PBEsol+SOC predicts that Al1 Cd2 Zr1 in Fm-3m has a density of electronic states g(E) within roughly 0.2 eV on either side of the Fermi level of 0.924 states/eV per atom and a Fermi velocity averaged over the Fermi surface of 3.834 10⁵ m/s.

PET-OMAD-S (machine-learned potential) predicts that Ba3Zn2Cd in P-3m1 has an E_f of -0.16 eV/atom.